| crystal | space group | system | method | remark | result |
|---|---|---|---|---|---|
| TiNi₉Si₂ | P4/mmm | - | DFT-PBEsol | - | DOS near E_F (about ±0.4 eV) 0.608 states/eV per atom |
| SrPd4Si | Pmma | Ba substituting for Sr, 1 in 4 | PBEsol+SOC | - | DOS near E_F (about ±0.4 eV) 0.341 states/eV per atom |
| WMo₂VTe₈ | Pmm2 | - | rVV10 | - | DOS near E_F (about ±0.4 eV) 0.406 states/eV per atom; spin polarisation near the Fermi level -11.79 %; largest local magnetic moment (spin contribution) 0.762 Bohr magnetons |
| Mo | Im-3m | Ti_Mo, 1 in 32 | DFT-PBEsol | - | DOS near E_F (about ±0.4 eV) 0.619 states/eV per atom |
| TiMnCu₄Ga₂ | P4/mmm | Ta_Ti, 1 in 4 | DFT (r2SCAN) | - | DOS near E_F (about ±0.4 eV) 0.325 states/eV per atom; spin polarisation near the Fermi level 11.01 %; net spin magnetic moment per cell 17.07 Bohr magnetons; largest local magnetic moment (spin contribution) 3.964 Bohr magnetons |
| AgCu₅P | P4/mmm | Cu_P⁰, 28-atom cell | GAM | - | DOS near E_F (about ±0.4 eV) 0.308 states/eV per atom |
| VNiGa | P-6m2 | - | DFT-PBEsol | - | DOS near E_F (about ±0.4 eV) 1.001 states/eV per atom |
| MoPt2-type WPt₂ | - | Si_W, 1 in 9 | DFT (r2SCAN) | - | DOS near E_F (about ±0.4 eV) 0.477 states/eV per atom |
| Ca₃Y | P4/nmm | V_Y⁰, 32-atom cell | DFT (r2SCAN) | - | DOS near E_F (about ±0.4 eV) 1.199 states/eV per atom |
| Hf₃NbAl₂C₂ | P3m1 | Pb_Al (next to 6 Al, 3 Hf and 3 Nb), 1 in 8 | MS-B86bl | - | DOS near E_F (about ±0.4 eV) 0.308 states/eV per atom |
| ScPt7 | Fm-3m | neutral O interstitial, 32-atom cell | r²SCAN+D3(BJ) | - | DOS near E_F (about ±0.4 eV) 0.840 states/eV per atom |
| SrLa3Li2 | P4/mmm | - | DFT (r2SCAN) | - | DOS near E_F (about ±0.4 eV) 1.476 states/eV per atom |
| CaPd6As4 | P-6m2 | P substituting for As (9-fold site), 1 in 12 | DFT (r2SCAN) | - | DOS near E_F (about ±0.4 eV) 0.504 states/eV per atom |
| FeCo14Ge | P4/mmm | - | MS0 | doubtful: the cells may be in different spin or electronic states, so their differences needn't come from the stated change | DOS near E_F (about ±0.4 eV) 0.598 states/eV per atom; spin polarisation near the Fermi level -40.20 %; largest local magnetic moment (spin contribution) 3.014 Bohr magnetons |
| Si8C7Ge | Pmm2 | neutral Si vacancy (site 4 of 6), 32-atom cell | hybrid DFT (HSE06) | - | DOS near E_F (about ±0.4 eV) 0.095 states/eV per atom |
| Y6C2PS3 | C2/m | Si substituting for C, 1 in 6 | DFT (r2SCAN) | - | DOS near E_F (about ±0.4 eV) 0.166 states/eV per atom |